{"compound": "CoTiCa2O6", "space_group": "P4/mmm", "method": "GGA-PBEsol", "V/N [A^3/atom]": 11}
{"compound": "NbTaGe4", "space_group": "P2", "method": "GGA-PBEsol", "calculated bandgap energy [eV]": 0.0}
{"compound": "RuIrCl6", "system": "isolated sheet, -1% uniaxial strain along the shortest lattice vector", "method": "GGA-PBEsol", "density of states N(E) averaged over approximately EF ± 0.2 eV [states/eV per atom]": 0.859, "spin polarisation in the vicinity of the Fermi level [%]": -92.12, "max. atomic spin moment ms [μB]": 0.638, "E_strain [meV atom⁻¹]": 0.449, "uniaxial membrane stress (negative in compression) [N/m]": -0.263}
{"compound": "Sc2PBr", "space_group": "P4/mmm", "method": "GGA-PBEsol", "formation enthalpy [eV/atom]": -1.0}